DFT results

Calculations on CuGdInO4 (I4mm) with DFT-PBEsol (remark: doubtful) yield a density of states within about 0.2 eV of the Fermi energy of 0.105 states/eV per atom and a near-EF spin polarization of 4.16 %.

With DFT-PBEsol, we obtain for PdFeGaAl (P4mm) (remark: doubtful) a density of states within about 0.2 eV of the Fermi energy of 0.278 states/eV per atom.

Calculations on Ga2NbTi (Pmmm) (-0.75% isotropic strain within the (001) plane) with DFT (LDA) yield a density of states within about 0.2 eV of the Fermi energy of 0.489 states/eV per atom, a Fermi-surface average of vF of 4.794 10⁵ m/s, a strain energy of 1.774 meV/atom and an average in-plane normal stress (+ tensile, − compressive) of -2.300 GPa.

Calculations on C2Ge2Si (R3m) with DFT (r2SCAN) yield a density of states within about 0.2 eV of the Fermi energy of 0.229 states/eV per atom.

With PBE+SOC, we obtain for AuNiPdSn (P3m1) (-1.2% isotropic strain within the (11-20) plane) a density of states within about 0.2 eV of the Fermi energy of 0.520 states/eV per atom and a Fermi-surface average of vF of 4.477 10⁵ m/s.

Calculations on Al2CMgSi (P3m1) (under 3 GPa pressure) with PW91 yield a density of states within about 0.2 eV of the Fermi energy of 0.179 states/eV per atom.

With AM05, we obtain for KTi2TaO6 (P4mm) (at 15 GPa) (remark: not the ground state) a density of states within about 0.2 eV of the Fermi energy of 0.271 states/eV per atom, a near-EF spin polarization of 74.49 % and a largest on-site spin moment of 1.189 μ_B.

With DFT-PBEsol, we obtain for antiperovskite AlCLa3 (at the lattice parameters of La3InC) a density of states within about 0.2 eV of the Fermi energy of 0.805 states/eV per atom.

With revTPSS, we obtain for PdNi3 (Cmmm) a density of states within about 0.2 eV of the Fermi energy of 1.437 states/eV per atom, a near-EF spin polarization of -77.69 % and a largest on-site spin moment of 0.755 μ_B.

Calculations on CrFeCN (P3m1) (-2.4% biaxial strain in the (0001) plane) with DFT (LDA) yield a density of states within about 0.2 eV of the Fermi energy of 0.600 states/eV per atom, a Fermi-surface average of vF of 2.561 10⁵ m/s, a near-EF spin polarization of -23.50 % and a largest on-site spin moment of 1.081 μ_B.

With DFT-PBE, we obtain for BiY (Fm-3m) (at the lattice parameters of YSb) a density of states within about 0.2 eV of the Fermi energy of 0.152 states/eV per atom, a Fermi-surface average of vF of 8.090 10⁵ m/s, a polycrystalline shear modulus in the Voigt-Reuss-Hill approximation of 34.98 GPa, a VRH Young's modulus of 90.08 GPa, an elastic stiffness c11 of 173.2 GPa and an elastic stiffness c12 of 19.45 GPa.

With DFT-PBE, we obtain for Ce3Ga (Pm-3m) (at 1.5 GPa) a density of states within about 0.2 eV of the Fermi energy of 2.860 states/eV per atom and a Fermi-surface average of vF of 1.232 10⁵ m/s.